Simulation summary

Task: estimate the DFT-r2SCAN result for a (110)-oriented surface of MgCu2-type YFe<sub>2</sub> (terminated by a half-occupied layer of Fe, with YFe beneath).
Answer: outer atoms move out from slab middle (Fe) -0.25 Å